First-principles data

ZnIr₃Y₂ (R-3m) / vdW-DF-cx / computed E_gap: 0.00 eV